DFT results

Compound	Symmetry	System	Theory	Minimum waveguide pitch (two guides, λ = 1310 nm) [nm]
CuAlSi2P4	I-4	-	MPB, on r2SCAN with the gap of HSE06	956
YSb3Se6	P21/c	gap: HSE06, wavelength: 1310, height: 262	MPB, on r2SCAN with the gap of HSE06	928
LaMg5Sb9Se9S11	Cm	-	MPB, on r2SCAN with the gap of HSE06	1080
HfSnS3	Pnma	-	MPB, on r2SCAN+rVV10 with the gap of HSE06	1084
Mg3Sb2Se6	C2/m	-	MPB, on r2SCAN with the gap of HSE06	802
Na2Cu2TiSe4	P42/mcm	-	MPB, on r2SCAN+rVV10 with the gap of HSE06	1282
Li3Sc7Ge4Mo12S42	P1	gap: HSE06, wavelength: 1310, height: 262	MPB, on r2SCAN with the gap of HSE06	982